Simulation summary

HSE06 on r2SCAN geometries run on amorphous oxide with a metal composition of In:Ga:Zn = 3:2:1, Zn atom (neighbours O at 1.93, 1.97 and 2.03 Å; H at 1.64 Å; nearest metal Zn at 3.12 Å; 1.64 Å from the defect) at an O vacancy holding one H (charge +1; as H on metal; the missing O was bonded to 1 In, 1 Ga and 1 Zn; nearest metals Ga at 1.8 Å, Zn at 1.9 Å, In at 2.3 Å, Ga at 3.2 Å and Ga at 3.5 Å) (remark: such values missed their lab check; a learned potential made the glass) finished: ⁶⁷Zn quadrupolar coupling constant C_Q = 18.9 MHz, electric-field-gradient (EFG) asymmetry η = 0.77
LDA run on an uncharged 180° domain wall in an SnS-type monolayer of SnGeS2 (Ge and S above, Sn and S below), started between two rows, two walls per 10 cells (remark: not checked against measurements; the wall may be at a saddle, and functionals differ widely) finished: domain-wall energy per unit length (negative when stripes are favoured) = 42.31 meV/Å, domain wall thickness from the maximum gradient between adjacent rows = 5.3 Å, maximum polar displacement within a domain as a fraction of the single-domain value = 1
rev-vdW-DF2//r2SCAN+rVV10 run on clean GaAs(110) surface after uptake of 8.9 Cl atoms/nm², removal of one surface atom as GaCl3(g), surface unit cell of 1.35 nm² (remark: not checked against measurements; a rebuilt layer, which a real surface needn't reach; an upper bound) finished: lowest removal energy found among the sites, with any ligands supplied by the surface = 0.69 eV
HSE06-D3(BJ)//r2SCAN+rVV10 run on clean InN(11-20), reaction H2O(g) → OH* + H* (dissociative adsorption; OH goes to the In atom and H to the N atom) at two bonded surface atoms (bare In and bare N), 1.40 nm² cell (remark: not checked against measurements) finished: energy of adsorption before reaction, with negative values for bound states = -1.36 eV, reaction energy from separated reactants to product = -1.60 eV
r2SCAN run on ZrC (space group Fm-3m), Au on Zr's site (remark: not checked against measurements) finished: defect formation energy of dissolved Au, chemical potentials fixed by bulk Au and bulk Zr = 7.14 eV
r2SCAN+rVV10 on rev-vdW-DF2 geometries run on bare monoclinic HfO2(-111), ordered monolayer of the carboxylic acid C12H25NO2 (R-COOH → RCOO* + H*, R = 11-aminoundecyl, H* on a surface anion), 4.58 molecules per nm², 2 per cell (remark: this kind of calculation missed its lab check; such changes were mostly too negative) finished: work function change upon coating (vacuum level shift, no band bending) = -2.22 eV
PBEsol ΔSCF on r2SCAN+rVV10 geometries run on (100)-oriented Si0.5Ge0.5 with a bare surface (tilted dimers, p(2×2) superstructure), C atom (in C9H17HfN2; bonded to 3 H and N; one of 4 alike) of reacted HfCp(NMe2)3 (split into C9H17HfN2 (on Ge) and C2H6N (on Si)), surface concentration Γ = 0.82 nm⁻² (remark: not checked against measurements; one random arrangement of the alloy; other products may be lower) finished: C 1s binding energy shift vs. C bound to 3 H and N in HfCp(NMe2)3 vapor = 0.30 eV
r2SCAN run on substitutional Mo on the Ni site at the NiAl(110)/Ru(0001) coincidence interface, substitution at the most compressed Ni site, one solute atom every 0.93 nm², surface cells coinciding 8:15, rotation angle 30°, Ru strained -0.2%/-2.2% (remark: not checked against measurements; an idealized interface, with no sites tried inside the Ru) finished: E_seg vs. substitutional solute in bulk NiAl (E_seg < 0: segregation favored) = -0.05 eV
RPBE//rev-vdW-DF2 run on SiCl2N(C(CH3)(NCH3))(CH3) adsorbed on Co/Si-terminated CoSi2(110) (remark: the same calculation in rev-vdW-DF2 missed its lab check) finished: formation energy relative to CH4(g), NH3(g), SiH4(g), HCl(g) and H2(g) = 3.63 eV
RPBE on r2SCAN geometries run on RuSi (space group Pm-3m, #221), Ti impurity, chemical potentials bounded by the elemental phases or spontaneous vacancy formation, competing compounds not considered (remark: not checked against measurements) finished: activation energy for interstitial diffusion at equilibrium under Ru-rich conditions, referenced to the most stable site = 8.39 eV, activation energy for interstitial diffusion at equilibrium under Si-rich conditions, referenced to the most stable site = 7.92 eV
r2SCAN + transition-state theory run on Cl at an interstitial site in amorphous In-Zn oxide (In:Zn = 1:5 at. ratio), site average (remark: a learned potential made the glass; not checked against measurements; a lower hop is often missed; one hop doesn't show how mobile it is) finished: log10(rate/s⁻¹) of the lowest-barrier Cl hop to a new site, q = -1, T = 100 °C = -4.4, log10(rate/s⁻¹) of the lowest-barrier Cl hop to a new site, q = -1, T = 250 °C = 0.6, log10(rate/s⁻¹) of the lowest-barrier Cl hop to a new site, q = -1, T = 400 °C = 3.4
harmonic transition-state theory on r2SCAN+rVV10//rev-vdW-DF2 run on reaction Rh(acac)(cod)* → Rh(acac)* + cod* on Rh(111) precovered with 23.5 B per nm², 1.57 nm² cell, acac: acetylacetonate, cod: 1,5-cyclooctadiene (remark: the same calculation in rev-vdW-DF2 missed its lab check on clean surfaces' barriers; the layer has a lower arrangement that the search missed; the barrier may be far too high, as the path may not begin at the reactant's lowest pose; the surface itself rearranges; the layer rearranges into a higher form than its reference, and a lower one may exist; the search may have missed a lower arrangement of the layer; the path may rise further; only an estimate, as no saddle converged; the slab's lower magnetic state isn't used; may be too fast, as any rise to the separated fragments isn't counted) finished: log10 of the reaction probability per gas-surface collision at 300 °C = 0.0